1. trivalent Si center back-bonded to two N atoms and one O atom near the Si(001)/Si4O5N2 interface, 1.9 Å into the amorphous Si4O5N2 from interface 1, total charge 0, reaction: Si• + NH3 → Si-NH2 + H: r2SCAN (remark: one path at one site in one model; the bonds that change differ from those named; the released atom ends up bonded, not free; not checked against measurements) apparent reaction barrier measured from the isolated neutral dangling bond and gaseous NH3 0.16 eV, EFS − E(DB⁰) − E(NH3, gas) -1.02 eV
2. the aqueous cleavage of the Ge-Ge bond of GeH2(OH)-GeH3 (a cluster model of germanium) by HF, 3 further explicit waters, etchant at 1 mol/L, associative path: LC-ωPBE-D3(BJ)/SMD//B3LYP-D4 (remark: this method missed its lab check; ωB97M-V's barriers for Ge and SiGe are far above those from measured etch rates) Δ‡G at 25 °C (greatest increase from the reactants or any preceding local minimum) 158.6 kJ mol⁻¹, common logarithm of the transition-state theory (TST) rate per bond per second in 1 molar etchant at 25 °C -15.0
3. alpha-quartz silicon dioxide, F in an interstitial position adjacent to a C-for-O substitution, charge 0, spin 1/2, about C1 symmetry, nucleus: O with 2 Si at 1.61 Å, 2.77 Å from the atom with the most spin: r2SCAN on HSE06 geometries eQV_zz/h at the ¹⁷O nucleus -4.58 MHz, Voronoi atomic spin population ρ 0.019 electrons
4. gas-phase DEA reaction TaOCl + e⁻ → TaO⁻ + Cl: PBE0-D3(BJ)//ωB97X-D3(BJ) (remark: not checked against measurements; a ground state's spin is unsure; lacks the spin-orbit correction) thermodynamic threshold energy at 0 K 3.53 eV
5. 4H-carborundum, B-for-Si substitution adjacent to a B-for-C substitution, 4H polytype, charge -1, spin 1/2, on the hexagonal site of Si and the quasi-cubic site of C, about Cs symmetry, nucleus: B with 3 C at 1.69 to 1.70 Å, part of the defect, 2.05 Å from the atom with the most spin: r2SCAN on HSE06 geometries (remark: in a test radical the isotropic part was over 25% off the all-electron value) a_iso(¹¹B) 22.9 MHz, ¹¹B anisotropic hyperfine constant b (A∥ = a + 2b) 17.7 MHz
6. NiSi(010) without adsorbates, in the Pnma convention that takes b as the shortest axis, (dimethylamino)trimethylsilane adsorbed, 1.13 nm² periodic slab, gas held at 10 Pa: transition-state theory on optB88-vdW//r2SCAN+rVV10 (remark: not checked against measurements; the slab has a lower form) log10 of the equilibrium fractional coverage by the intact molecule at 250 °C, ignoring reactions -2.9
7. the aqueous cleavage of the In-O bond of In(OH)F(H2O)-OIn(OH)2(H2O) (a cluster model of In2O3) by H2O2 (keeping its O-O bond), 3 further explicit waters, etchant at 1 mol/L, a path on which the metal first binds the new group: ωB97M-V/SMD//B3LYP-D4 (remark: this method missed its lab check; includes the metal's uptake of water; the metal may hold too few waters; forms with a further bridge, which can be much lower, were left out) electronic energy ΔE of the product complex referenced to the free reactants -91.3 kJ mol⁻¹
8. a-In–Ga–Zn–O with cation ratio In:Ga:Zn = 4:1:1, In atom (bonded to 6 O; 3.93 Å from the defect) at an O vacancy (charge 0; the missing O was bonded to 4 In; nearest metals In at 1.6 Å, In at 2.0 Å, In at 2.2 Å, In at 2.6 Å and Ga at 3.7 Å): r2SCAN (remark: not checked against measurements; a learned potential made the glass; it may ionize in a larger cell; with the core hole its sign may differ) ΔEB(In 1s, initial state) with respect to the pristine-film In average -0.25 eV, defect-induced initial-state shift in the In 1s binding energy of the same atom 0.00 eV
9. organosilicate glass (SiCOH) with one methyl group to each Si (modelled as Si22C22O33H66), reaction Si-O + HBr → Si-Br + H-O of one molecule with one Si-O bond, at one 1.64 Å bond picked for a low transition state, with the attacked Si bonded to O at 1.62, O at 1.64, O at 1.65 and C at 1.84 Å, and the leaving O to 2 Si at an angle of 127° to the bond: transition-state theory on r2SCAN+rVV10 (remark: not checked against measurements; the glass is a bond-switching model; rough, as the saddle's unstable mode wasn't resolved; no tunnelling or back reaction) log10 of the pre-exponential factor in s⁻¹ at 25 °C, including the zero-point contribution 10.6, intrinsic rate constant at 400 °C with the molecule in place at the bond (log10 of the value in s⁻¹) 1.9, log₁₀ of the pseudo-first-order rate constant per bond in s⁻¹, in equilibrium with gas at 1 bar and 400 °C -1.8, log10 of the pre-exponential factor in s⁻¹ at 400 °C, including the zero-point contribution 11.3, intrinsic rate constant at 900 °C with the molecule in place at the bond (log10 of the value in s⁻¹) 6.2, log₁₀ of the pseudo-first-order rate constant per bond in s⁻¹, in equilibrium with gas at 1 bar and 900 °C 1.2
10. gas-phase reaction SbI3 + H2O → SbI2(OH) + HI: PBE0-D3(BJ) (remark: not checked against measurements) ΔH(298 K) of reaction 74.7 kJ mol⁻¹, ΔrS(298 K, 1 bar) 12 J/(mol K)
11. gaseous Mo(OH)4⁺, doublet, cation of: tetrahydroxomolybdenum: ωB97X-D3(BJ) min. Mo-O distance (centre to ligand) 1.807 Å, center-to-ligand d_max(Mo–O) 1.819 Å, smallest ∠(O–Mo–O) 102 deg, largest angle subtended at Mo by two O atoms 113 deg
12. freestanding ZrO2 membrane with (101) faces and 8 cation layers, derived from the polar oIII polymorph (Pca2_1), polar axis [001], O → N on the + face and O → F on the − face, 1 each per 37 Å²: r2SCAN+rVV10 (remark: not checked against measurements) mean cation–O bond length for 2-coordinate O on the positively polarized surface 2.00 Å, average Bader charge of 2-fold coordinated O on the positive polar surface -1.25 e, mean cation–O bond length for 3-coordinate O on the positively polarized surface 2.14 Å, average Bader charge of 3-fold coordinated O on the positive polar surface -1.32 e
13. cyclo-CCCHCHCH_ads at the Mo(111) surface: rev-vdW-DF2 smallest bond length between C of the adsorbate and Mo of the surface 2.22 Å, longest C–C bond in the adsorbed species 1.54 Å, d_max(C-H) within the adsorbate 1.10 Å
14. gas-phase ion-pair formation e⁻ + Al(tBu)2 → Al(tBu)⁺ + tBu⁻ + e⁻: ωB97M-V//ωB97X-D3(BJ) (remark: not checked against measurements) thermodynamic threshold energy at 0 K 8.28 eV
15. amorphous InGaZnO4 quenched at 3 K/ps, Ga atom (neighbours O at 1.90, 1.91, 1.95 and 2.04 Å; H at 1.58 Å; nearest metal Ga at 2.81 Å; 1.58 Å from the defect) at interstitial H (charge -1; as H on metal; nearest metals Ga at 1.6 Å, Zn at 2.0 Å, Zn at 2.4 Å, Ga at 3.1 Å and Zn at 3.1 Å): r2SCAN (remark: not checked against measurements; a learned potential made the glass; usually not the lowest form at this charge; without the cell's charged background, about 0.2 eV higher per unit of positive charge; with the core hole its sign may differ) ΔEB(Ga 1s, initial state) with respect to the pristine-film Ga average -0.22 eV, defect-induced initial-state shift in the Ga 1s binding energy of the same atom -0.28 eV
16. amorphous Si2N2O slab bearing NH2 (1.7 nm⁻²), OH (3.4 nm⁻²) and NH (3.4 nm⁻²), reaction PH2(tBu) → C4H10P* + H* (by P-H scission, with the H going to the surface's N or O, opening one of the surface's Si-N bonds; PH2(tBu) = (tert-butyl)phosphine), 1.18 nm² periodic slab model: r2SCAN+rVV10 (remark: one patch of a glass that a learned potential made; the slab has a lower form) atoms-in-molecules (AIM) charge of the reacting N atom at the transition state -2.23 e, atoms-in-molecules (AIM) charge of the reacting Si atom at the transition state 3.11 e, atoms-in-molecules (AIM) charge of the reacting P atom at the transition state 0.83 e, atoms-in-molecules (AIM) charge of the reacting H atom at the transition state 0.02 e
17. monoclinic HfO2 in P21/c, interstitial H next to interstitial N, net spin 1 μB at charge -1 and 0 μB at charge -2, in a metastable form at charge -2: HSE06 (remark: one charge is never the lowest (negative U); the same atoms are lower as another defect; such values missed their lab check) structural relaxation energy of the q = -1 state from the atomic positions of the q = -2 state 1.56 eV, mean number of phonons emitted (Huang–Rhys factor) on relaxing in charge state -1 from the charge -2 geometry 48, effective mode energy in charge state -1, one-dimensional -1/-2 configuration coordinate 29 meV, structural relaxation energy of the q = -2 state from the atomic positions of the q = -1 state 1.73 eV, mean number of phonons emitted (Huang–Rhys factor) on relaxing in charge state -2 from the charge -1 geometry 55, effective mode energy in charge state -2, one-dimensional -1/-2 configuration coordinate 28 meV
18. dissociation of adsorbed SiI2 into adsorbed SiI and an adsorbed I atom on Ni-terminated δ-Ni2Si(100) (axes b < a < c): harmonic transition-state theory on optB88-vdW//rev-vdW-DF2 (remark: the same calculation in rev-vdW-DF2 missed its lab check on barriers; a bond is so stretched that an adsorbate may be little more than its pieces; the saddle has no imaginary mode on a rigid slab) base-10 logarithm of the forward reaction rate constant in s⁻¹ at 200 °C 11.8, base-10 logarithm of the forward reaction rate constant in s⁻¹ at 300 °C 11.9, base-10 logarithm of the forward reaction rate constant in s⁻¹ at 400 °C 11.9, 300 °C reverse rate constant per site at unit coverages, log10(k/s⁻¹) 9.2
19. amorphous gallium zinc oxide (Ga:Zn = 1:2 in atomic ratio) with interstitial hydrogen, Fermi level at the conduction band edge, relative to ½H2: HISS (remark: a learned potential made the glass; the activation energy is too high, to judge by measurements) standard deviation among samples of the sum E_f(most stable site) + long-range Em, charge +1 0.13 eV
20. breaking of the Si-N bond in a cluster model of SiCN, Si(CH3)2(NH2)-NHSiH3, on reaction with OH⁻ in the aqueous phase, associative pathway, 3 additional explicit waters, etchant concentration 1 mol/L: LC-ωPBE-D3(BJ)/SMD//B3LYP-D4 (remark: this method missed its lab check; ωB97M-V's Si-N barriers are far below those from measured etch rates) Δ‡G at 25 °C (greatest increase from the reactants or any preceding local minimum) 90.2 kJ mol⁻¹, common logarithm of the transition-state theory (TST) rate per bond per second in 1 molar etchant at 25 °C -3.0
21. rutile TiO2 with 2 Lu_Ti and 1 V_O per 16-f.u. cell, lowest in energy of the configurations sampled, zero-stress P1 structure, undistorted rutile axes a ≤ b, monodomain at 0 K with strain held fixed: r2SCAN+rVV10 with PBEsol's Born charges and ε∞ (remark: this method missed its lab check; the rutile cell can't hold a distortion that may lower it; the cell is polar, so this may be a frozen ferroelectric's response; undoped rutile TiO2 comes out much too soft) secant permittivity along c between ±1 MV/cm 195, induced polarization P_ind at E = 1 MV/cm (along c, stiffer polarity) 13.44 μC/cm2, dielectric energy density at 1 MV/cm along the stiffer of the ±c directions 6.28 J/cm³, induced polarization P_ind at E = 1 MV/cm (along c, softer polarity) 21.00 μC/cm2, Wst at 1 MV/cm (field along the softer of ±c) 9.19 J/cm³
22. a free-standing (100) film of 4 cation layers cut from α-PbO2-type (Pbcn) TiO2, indexed on a 4.5 × 5.5 × 4.9 Å cell, bare: r2SCAN+rVV10 (remark: not checked against measurements) mean bond length in cation plane 1 from each surface, averaged over both sides 1.863 Å, mean bond length in cation plane 2 from each surface, averaged over both sides 1.944 Å
23. a-HfO2/a-SiO2 interface with a nearby oxygen vacancy, 5.4 Å into the amorphous SiO2 from interface 1, total charge 0, reaction: Si-Si + H2 → Si-H + H-Si: HISS + transition-state theory with a kT/h prefactor (remark: one path at one site in one model; the products have a lower arrangement; not checked against measurements) decadic logarithm of the ZPVE-corrected rate constant of the reverse reaction in s⁻¹ at 125 °C -9.9, decadic logarithm of the ZPVE-corrected rate constant of the reverse reaction in s⁻¹ at 400 °C -0.3
24. Pca2₁ ZrO2 with 3.12% Sr on cation sites, compensated by vacancies on 1.56% of O sites, ε_biax = -3%, (111) film, one Zr31SrO63 SQS, monodomain, axes: 1 long, 3 along P (P = 0 in fluorite): r2SCAN (remark: not checked against measurements) C44 85 GPa, C55 84 GPa, C66 117 GPa
25. gaseous ReF2: r2SCAN-D4//PBE0-D3(BJ) energy of the quartet relative to the sextet 46.6 kJ/mol, energy of the broken-symmetry doublet relative to the sextet 57.3 kJ/mol
26. reaction Ru(dmbd)(CO)3* + O* → Ru(CH3C(CH)C(CH2)CH3)(CO)3* + OH* on Ru(0001), dmbd: 2,3-dimethylbutadiene: rev-vdW-DF2 (remark: this method puts whole depositions too far uphill; a ligand is bound by another atom than usual) reaction energy E_rxn, non-interacting separate adsorbates 0.40 eV
27. non-crystalline HfAl2O5, reaction Al-O + HF → Al-F + H-O of one molecule with one Al-O bond, one bond selected for low ETS, r = 1.85 Å, CN(attacked Al) = 5 O, CN(leaving O) = 3 Al, θ(Al–O–Al) = 95° and 125° relative to the bond: r2SCAN on r2SCAN+rVV10 geometries (remark: the same calculation in r2SCAN+rVV10 missed its lab check on reaction energies; a learned potential made the glass; other bonds change too; the search is unsure in glasses with a metal; the molecule falls apart with no barrier; the attacked bond doesn't fully break) ΔrE relative to the infinitely separated molecule and glass, negative if exoergic -0.64 eV
28. ion-pair process e⁻ + Mo(CO)2(N2) → [Mo(CO)2]⁻ + [N2]⁺ + e⁻ (gas phase): r2SCAN-D4//ωB97X-D3(BJ) (remark: not checked against measurements) thermodynamic threshold energy at 0 K 15.68 eV
29. isolated S⁰–Hg⁰ atom pair, energies in the center-of-mass system, collision at zero impact parameter, lowest state found: scalar-relativistic PBE0 (remark: not checked against measurements) turning-point distance for a collision energy of 1000 eV 0.604 Å, turning-point distance for a collision energy of 3000 eV 0.4231 Å
30. a-In–Ga–Zn–O with cation ratio In:Ga:Zn = 1:3:6, hydroxyl's H at interstitial H (charge -1; with two electrons trapped on metals): LAK on r2SCAN geometries (remark: such values missed their lab check, which had only other elements; a learned potential made the glass; some sites may ionize in a larger cell; some sites include a lasting rearrangement of the glass; most sites are probably less stable than at charge +1) ²H nuclear quadrupole coupling constant C_Q (mean absolute value, 16 sites) 0.246 MHz, ²H C_Q magnitude (min. of 16 sites) 0.182 MHz, largest absolute ²H quadrupole coupling constant C_Q among 16 sites 0.303 MHz, ²H NQCC (C_Q) magnitude scatter (1σ, N = 16 sites) 0.037 MHz, absolute ²H quadrupole coupling constant C_Q, averaged over the 6 sites where the attached O is coordinated by 1 Ga and 2 Zn 0.238 MHz, size of the quadrupole coupling C_Q of ²H (mean over the 3 sites where its O is bonded to 2 Zn) 0.246 MHz
31. step in which adsorbed Al(CH3)2 and adsorbed RuF5 react to give adsorbed Al(CH3)2F and adsorbed RuF4 on Al-terminated RuAl(100): harmonic transition-state theory on rev-vdW-DF2 (remark: this method missed its lab check on barriers) 300 °C reverse rate constant per site at unit coverages, log10(k/s⁻¹) -12.0
32. B2 HgLi, cell and coordinates from the r²SCAN meta-GGA: PBEsol + Boltzmann transport with a constant mean free path (remark: the same calculation in r2SCAN missed its lab check) apparent Hall density at T = 295 K based on the magnitude of the average RH 9.90 ×10²² cm⁻³, Hall-effect mobility at 295 K per nm of carrier mean free path 0.689 cm²/(V s)